Computed values

According to HSE06+D3(BJ), Pt5SSe9 (space group P3m1) (remark: doubtful) has a density of states within about 0.4 eV of the Fermi level of 0.134 states/eV per atom.